Relaxed structures from a DFT study of the reaction CH3Cl(g) → CH3* + Cl* (dissociative adsorption) at two neighbouring atoms of a step's edge (bare Si and bare Si) on otherwise H-covered 4H-SiC(000-1) with bilayer steps

They can include metastable forms and reference structures, such as a clean host or a free molecule. Learned potentials proposed many of the starting structures, and made any amorphous part.

A slab (C81ClH73Si80), relaxed in r2SCAN+rVV10 with the first 96 atoms held:
235
Lattice="12.2996 0 0 0 21.3035 0 0 0 22.5" pbc="T T F"
H 0 0 6
H 3.075 0 6
H 6.15 0 6
H 9.225 0 6
H 1.537 2.663 6
H 4.612 2.663 6
H 7.687 2.663 6
H 10.762 2.663 6
H 0 5.326 6
H 3.075 5.326 6
H 6.15 5.326 6
H 9.225 5.326 6
H 1.537 7.989 6
H 4.612 7.989 6
H 7.687 7.989 6
H 10.762 7.989 6
H 0 10.652 6
H 3.075 10.652 6
H 6.15 10.652 6
H 9.225 10.652 6
H 1.537 13.315 6
H 4.612 13.315 6
H 7.687 13.315 6
H 10.762 13.315 6
H 0 15.978 6
H 3.075 15.978 6
H 6.15 15.978 6
H 9.225 15.978 6
H 1.537 18.641 6
H 4.612 18.641 6
H 7.687 18.641 6
H 10.762 18.641 6
Si 0 0 7.49
Si 3.075 0 7.49
Si 6.15 0 7.49
Si 9.225 0 7.49
Si 1.537 2.663 7.49
Si 4.612 2.663 7.49
Si 7.687 2.663 7.49
Si 10.762 2.663 7.49
Si 0 5.326 7.49
Si 3.075 5.326 7.49
Si 6.15 5.326 7.49
Si 9.225 5.326 7.49
Si 1.537 7.989 7.49
Si 4.612 7.989 7.49
Si 7.687 7.989 7.49
Si 10.762 7.989 7.49
Si 0 10.652 7.49
Si 3.075 10.652 7.49
Si 6.15 10.652 7.49
Si 9.225 10.652 7.49
Si 1.537 13.315 7.49
Si 4.612 13.315 7.49
Si 7.687 13.315 7.49
Si 10.762 13.315 7.49
Si 0 15.978 7.49
Si 3.075 15.978 7.49
Si 6.15 15.978 7.49
Si 9.225 15.978 7.49
Si 1.537 18.641 7.49
Si 4.612 18.641 7.49
Si 7.687 18.641 7.49
Si 10.762 18.641 7.49
C 0 1.775 8.117
C 3.075 1.775 8.117
C 6.15 1.775 8.117
C 9.225 1.775 8.117
C 1.537 4.438 8.117
C 4.612 4.438 8.117
C 7.687 4.438 8.117
C 10.762 4.438 8.117
C 0 7.101 8.117
C 3.075 7.101 8.117
C 6.15 7.101 8.117
C 9.225 7.101 8.117
C 1.537 9.764 8.117
C 4.612 9.764 8.117
C 7.687 9.764 8.117
C 10.762 9.764 8.117
C 0 12.427 8.117
C 3.075 12.427 8.117
C 6.15 12.427 8.117
C 9.225 12.427 8.117
C 1.537 15.09 8.117
C 4.612 15.09 8.117
C 7.687 15.09 8.117
C 10.762 15.09 8.117
C 0 17.753 8.117
C 3.075 17.753 8.117
C 6.15 17.753 8.117
C 9.225 17.753 8.117
C 1.537 20.416 8.117
C 4.612 20.416 8.117
C 7.687 20.416 8.117
C 10.762 20.416 8.117
Si -0.001 1.779 10.002
Si 3.075 1.779 10.002
Si 6.15 1.78 10.002
Si 9.225 1.78 10.002
Si 1.536 4.439 9.996
Si 4.614 4.443 9.999
Si 7.688 4.447 9.999
Si 10.76 4.442 9.998
Si 3.078 7.091 9.999
Si 6.156 7.118 10.006
Si 9.22 7.106 10.002
Si 12.294 7.102 9.996
Si 1.521 9.765 9.992
Si 4.66 9.759 10.002
Si 7.672 9.755 10.011
Si 10.75 9.76 10
Si 3.081 12.421 9.996
Si 6.157 12.418 10.001
Si 9.219 12.42 10
Si 12.293 12.424 9.997
Si 1.538 15.089 10.007
Si 4.614 15.088 10.008
Si 7.687 15.088 10.009
Si 10.76 15.089 10.008
Si 0 17.747 10.013
Si 3.075 17.746 10.013
Si 6.15 17.746 10.014
Si 9.224 17.747 10.014
Si 1.537 20.422 9.986
Si 4.612 20.422 9.986
Si 7.687 20.422 9.986
Si 10.762 20.422 9.986
C 1.537 0.889 10.591
C 4.612 0.889 10.591
C 7.687 0.889 10.59
C 10.762 0.889 10.591
C -0.001 3.555 10.591
C 3.074 3.556 10.592
C 6.15 3.555 10.592
C 9.224 3.554 10.591
C 1.533 6.218 10.576
C 4.613 6.217 10.575
C 7.689 6.213 10.579
C 10.761 6.216 10.582
C 3.076 8.876 10.64
C 6.155 8.873 10.638
C 9.224 8.873 10.634
C 12.297 8.874 10.63
C 1.537 11.534 10.629
C 4.614 11.531 10.631
C 7.688 11.533 10.633
C 10.761 11.534 10.631
C 0 14.195 10.629
C 3.075 14.193 10.628
C 6.15 14.193 10.629
C 9.225 14.195 10.628
C 0 19.537 10.567
C 3.075 19.537 10.567
C 6.15 19.537 10.567
C 9.225 19.537 10.567
C 1.538 16.867 10.663
C 4.612 16.866 10.664
C 7.687 16.866 10.664
C 10.762 16.867 10.663
H 1.537 0.883 11.692
H 4.613 0.882 11.692
H 7.687 0.883 11.692
H 10.762 0.883 11.692
H 0 3.559 11.693
H 3.071 3.558 11.693
H 6.154 3.558 11.694
H 9.224 3.56 11.692
H 1.519 6.19 11.673
H 4.645 6.237 11.674
H 7.667 6.224 11.679
H 10.758 6.202 11.682
H 0 19.584 11.661
H 3.075 19.584 11.661
H 6.15 19.584 11.661
H 9.225 19.584 11.661
Si 3.093 9.096 12.448
Si 9.211 8.871 12.52
Si 12.281 8.868 12.505
Si 1.533 11.546 12.514
Si 4.629 11.513 12.517
Si 7.686 11.494 12.526
Si 10.753 11.519 12.521
Si 3.077 14.178 12.515
Si 6.151 14.169 12.518
Si 9.224 14.173 12.517
Si 12.298 14.181 12.516
Si 6.186 8.639 12.607
Si 1.537 16.846 12.563
Si 4.613 16.843 12.564
Si 7.686 16.842 12.564
Si 10.762 16.846 12.563
H 0.003 7.469 13.037
H 9.244 7.468 13.04
C 1.527 9.732 13.13
C 4.626 9.72 13.14
C 7.693 9.742 13.123
C 10.764 9.741 13.121
C 3.079 12.402 13.116
C 6.153 12.394 13.124
C 9.223 12.406 13.117
C 12.295 12.402 13.119
C 7.686 15.05 13.116
C 1.538 15.054 13.114
C 4.614 15.05 13.115
C 10.762 15.055 13.115
C 0 17.605 13.312
C 3.076 17.601 13.313
C 6.15 17.601 13.314
C 9.224 17.601 13.313
H 0.001 18.696 13.302
H 3.078 18.692 13.302
H 6.15 18.692 13.302
H 9.221 18.692 13.303
H 4.931 5.628 13.738
Cl 2.895 6.835 13.856
H 7.731 9.73 14.223
H 10.761 9.74 14.22
H 1.557 9.756 14.226
H 4.554 9.759 14.235
H 3.076 12.415 14.217
H 6.152 12.402 14.224
H 9.224 12.412 14.218
H 12.298 12.41 14.22
H 1.538 15.042 14.215
H 4.613 15.039 14.216
H 7.687 15.038 14.216
H 10.762 15.042 14.215
H 0 17.303 14.369
H 3.075 17.299 14.369
H 6.15 17.3 14.37
H 9.225 17.299 14.369
C 4.388 6.09 14.555
H 4.98 6.895 14.974
H 4.045 5.373 15.298

A slab (C81ClH73Si80), relaxed in r2SCAN+rVV10 with the first 96 atoms held:
235
Lattice="12.2996 0 0 0 21.3035 0 0 0 22.5" pbc="T T F"
H 0 0 6
H 3.075 0 6
H 6.15 0 6
H 9.225 0 6
H 1.537 2.663 6
H 4.612 2.663 6
H 7.687 2.663 6
H 10.762 2.663 6
H 0 5.326 6
H 3.075 5.326 6
H 6.15 5.326 6
H 9.225 5.326 6
H 1.537 7.989 6
H 4.612 7.989 6
H 7.687 7.989 6
H 10.762 7.989 6
H 0 10.652 6
H 3.075 10.652 6
H 6.15 10.652 6
H 9.225 10.652 6
H 1.537 13.315 6
H 4.612 13.315 6
H 7.687 13.315 6
H 10.762 13.315 6
H 0 15.978 6
H 3.075 15.978 6
H 6.15 15.978 6
H 9.225 15.978 6
H 1.537 18.641 6
H 4.612 18.641 6
H 7.687 18.641 6
H 10.762 18.641 6
Si 0 0 7.49
Si 3.075 0 7.49
Si 6.15 0 7.49
Si 9.225 0 7.49
Si 1.537 2.663 7.49
Si 4.612 2.663 7.49
Si 7.687 2.663 7.49
Si 10.762 2.663 7.49
Si 0 5.326 7.49
Si 3.075 5.326 7.49
Si 6.15 5.326 7.49
Si 9.225 5.326 7.49
Si 1.537 7.989 7.49
Si 4.612 7.989 7.49
Si 7.687 7.989 7.49
Si 10.762 7.989 7.49
Si 0 10.652 7.49
Si 3.075 10.652 7.49
Si 6.15 10.652 7.49
Si 9.225 10.652 7.49
Si 1.537 13.315 7.49
Si 4.612 13.315 7.49
Si 7.687 13.315 7.49
Si 10.762 13.315 7.49
Si 0 15.978 7.49
Si 3.075 15.978 7.49
Si 6.15 15.978 7.49
Si 9.225 15.978 7.49
Si 1.537 18.641 7.49
Si 4.612 18.641 7.49
Si 7.687 18.641 7.49
Si 10.762 18.641 7.49
C 0 1.775 8.117
C 3.075 1.775 8.117
C 6.15 1.775 8.117
C 9.225 1.775 8.117
C 1.537 4.438 8.117
C 4.612 4.438 8.117
C 7.687 4.438 8.117
C 10.762 4.438 8.117
C 0 7.101 8.117
C 3.075 7.101 8.117
C 6.15 7.101 8.117
C 9.225 7.101 8.117
C 1.537 9.764 8.117
C 4.612 9.764 8.117
C 7.687 9.764 8.117
C 10.762 9.764 8.117
C 0 12.427 8.117
C 3.075 12.427 8.117
C 6.15 12.427 8.117
C 9.225 12.427 8.117
C 1.537 15.09 8.117
C 4.612 15.09 8.117
C 7.687 15.09 8.117
C 10.762 15.09 8.117
C 0 17.753 8.117
C 3.075 17.753 8.117
C 6.15 17.753 8.117
C 9.225 17.753 8.117
C 1.537 20.416 8.117
C 4.612 20.416 8.117
C 7.687 20.416 8.117
C 10.762 20.416 8.117
Si -0.001 1.779 10.002
Si 3.075 1.78 10.002
Si 6.15 1.781 10.002
Si 9.224 1.78 10.002
Si 1.536 4.438 9.995
Si 4.615 4.442 9.998
Si 7.687 4.447 9.999
Si 10.759 4.442 9.998
Si 3.079 7.09 10
Si 6.157 7.119 10.006
Si 9.218 7.105 10.002
Si 12.293 7.1 9.994
Si 1.522 9.765 9.992
Si 4.661 9.759 10.003
Si 7.67 9.755 10.012
Si 10.749 9.76 10
Si 3.082 12.422 9.996
Si 6.157 12.418 10
Si 9.219 12.42 10
Si 12.293 12.425 9.996
Si 1.538 15.089 10.007
Si 4.614 15.088 10.008
Si 7.687 15.088 10.008
Si 10.76 15.089 10.008
Si 0 17.747 10.013
Si 3.075 17.747 10.013
Si 6.15 17.747 10.014
Si 9.224 17.747 10.014
Si 1.538 20.422 9.986
Si 4.613 20.423 9.986
Si 7.687 20.423 9.986
Si 10.762 20.423 9.986
C 1.537 0.889 10.591
C 4.612 0.889 10.591
C 7.687 0.889 10.591
C 10.762 0.889 10.59
C -0.001 3.555 10.591
C 3.075 3.556 10.592
C 6.15 3.555 10.592
C 9.224 3.554 10.591
C 1.532 6.217 10.575
C 4.615 6.216 10.579
C 7.688 6.214 10.579
C 10.761 6.216 10.581
C 3.076 8.876 10.641
C 6.155 8.873 10.638
C 9.223 8.873 10.634
C 12.298 8.873 10.633
C 1.537 11.535 10.628
C 4.614 11.531 10.631
C 7.688 11.532 10.634
C 10.762 11.534 10.631
C 0 14.196 10.628
C 3.075 14.194 10.628
C 6.15 14.193 10.629
C 9.225 14.195 10.628
C 0 19.537 10.567
C 3.075 19.537 10.567
C 6.15 19.537 10.567
C 9.225 19.537 10.567
C 1.538 16.867 10.663
C 4.612 16.866 10.664
C 7.687 16.867 10.664
C 10.762 16.867 10.663
H 1.537 0.883 11.692
H 4.613 0.883 11.692
H 7.687 0.884 11.692
H 10.762 0.883 11.692
H -0.001 3.557 11.692
H 3.074 3.561 11.694
H 6.151 3.563 11.693
H 9.223 3.56 11.692
H 1.506 6.192 11.671
H 4.689 6.218 11.677
H 7.662 6.223 11.68
H 10.754 6.201 11.681
H 0 19.584 11.661
H 3.075 19.584 11.661
H 6.15 19.584 11.661
H 9.225 19.584 11.661
Si 3.093 9.089 12.449
Si 9.209 8.871 12.519
Si 12.28 8.872 12.505
Si 1.535 11.549 12.509
Si 4.63 11.511 12.516
Si 7.685 11.493 12.527
Si 10.752 11.52 12.52
Si 3.077 14.179 12.515
Si 6.151 14.169 12.517
Si 9.224 14.173 12.517
Si 12.298 14.181 12.515
Si 6.184 8.629 12.616
Si 1.538 16.847 12.563
Si 4.614 16.843 12.563
Si 7.687 16.842 12.564
Si 10.762 16.847 12.563
H 9.243 7.468 13.04
H 0.005 7.474 13.052
C 1.528 9.735 13.132
C 4.626 9.721 13.138
C 7.692 9.741 13.126
C 10.763 9.741 13.122
C 3.08 12.402 13.115
C 6.153 12.395 13.124
C 9.223 12.406 13.118
C 12.296 12.401 13.119
C 1.538 15.053 13.114
C 4.614 15.051 13.115
C 7.686 15.05 13.116
C 10.762 15.055 13.115
C 0 17.605 13.313
C 3.076 17.602 13.313
C 6.15 17.602 13.314
C 9.224 17.601 13.313
H 0.001 18.696 13.302
H 3.078 18.692 13.302
H 6.15 18.692 13.302
H 9.221 18.692 13.303
Cl 3.121 6.771 13.648
H 7.733 9.729 14.225
H 10.756 9.744 14.221
H 1.549 9.8 14.227
H 4.566 9.768 14.235
H 0 12.411 14.219
H 3.075 12.414 14.216
H 6.152 12.403 14.224
H 9.224 12.412 14.218
H 1.538 15.042 14.215
H 4.613 15.039 14.216
H 7.687 15.038 14.217
H 10.762 15.042 14.215
H 0 17.303 14.369
H 3.075 17.299 14.369
H 6.15 17.3 14.37
H 9.225 17.299 14.369
H 1.407 7.53 15.083
C 2.443 7.245 15.236
H 3.041 8.068 15.618
H 2.527 6.372 15.874
